Computed values

| Compound | Symmetry | Method | Remark | Result |
|---|---|---|---|---|
| rhombohedral Li2Si | R-3m | r²SCAN | - | first-neighbor distance r(Si–Si) 2.27 angstrom; closest Li–Si contact distance 2.61 angstrom |
| Sr6Au2N | P21/c | HSE06 | - | theoretical bandgap 0.0 eV |
| tetragonal WPd2 | I4/mmm | r²SCAN | metallic, and in good metals electrons carry most of the heat | ratio of bulk modulus to shear modulus 2.37; speed of longitudinal sound waves 4.93 km s⁻¹; transverse speed of sound 2.56 km s⁻¹; average elastic wave velocity v_m 2.87 km s⁻¹; Debye temperature θ_D 346 K; theoretical minimum κ_L 0.92 W/(m K) |
| hexagonal Pr5Co19B6 | P6/mmm | r²SCAN | - | occupation n_5d per Pr atom 2.5; praseodymium 5d band centre (filled states only, Fermi level at zero) -2.85 eV; occupation n_3d per Co atom 7.8; cobalt 3d band centre (filled states only, Fermi level at zero) -2.33 eV; occupation n_2p per B atom 2.6; boron 2p band centre (filled states only, Fermi level at zero) -3.88 eV |
| cubic LiVOsSi | F-43m | r²SCAN | - | cohesion energy calculated with SO coupling 5.18 eV atom⁻¹ |
| monoclinic PrYNBr3 | C2/m | r²SCAN+rVV10 | - | effective mass of electrons in the layer plane 1.5 m_e; conduction-band density-of-states effective mass 1.5 m_e; CB effective density of states at 300 K 4.6e+19 cm⁻³; energy separation to the next conduction band 1.35 eV; hole effective mass m_h* 2.5 m_e; hole mass m_h along the layers 1.7 m_e |
| hexagonal Ni4PtSn | P6/mmm | r²SCAN | - | real relative permittivity (n² − k²) at 633 nm -7.0; optical dielectric constant (imaginary part, 633 nm) 21 |
| tetragonal ZrVGe | P4/nmm | r²SCAN | - | resistivity–mean free path product along the worst axis 48.9 ×10⁻¹⁶ Ω m² |